Simulation summary

When amorphous Bi50Ta38Zr12 oxide is calculated with r²SCAN+rVV10 (remark: a learned potential made the glass), the gravimetric density is 8.059 g/cm³, the modulus of elasticity is 74.4 GPa, the ⟨CN_cation⟩ is 5.82, the mean bond length ⟨d⟩ is 2.165 Å and the formation energy relative to the pure elements is -2.41 eV/atom. When Sb-S-Ge glass (30 at.% S and 20 at.% Ge, balance Sb) is calculated with r²SCAN+rVV10 (remark: a learned potential made the glass), the gravimetric density is 4.961 g/cm³, the modulus of elasticity is 30.2 GPa, the average atomic coordination is 2.97, the mean bond length ⟨d⟩ is 2.627 Å and the formation energy relative to the pure elements is -0.0341 eV/atom. When Zn0.55Si0.3W0.15O1.6 glass is calculated with r²SCAN+rVV10 (remark: a learned potential made the glass), the gravimetric density is 4.891 g/cm³, the modulus of elasticity is 75.0 GPa, the ⟨CN_cation⟩ is 4.34, the mean bond length ⟨d⟩ is 1.860 Å and the formation energy relative to the pure elements is -2.23 eV/atom. We ran r²SCAN+rVV10 on silicon boron oxynitride glass (Si0.69B0.31O0.601N0.83) (remark: a learned potential made the glass) and found that its gravimetric density is 2.547 g/cm³, its modulus of elasticity is 144 GPa, its ⟨CN_cation⟩ is 3.68, its mean bond length ⟨d⟩ is 1.634 Å and its formation energy relative to the pure elements is -1.68 eV/atom.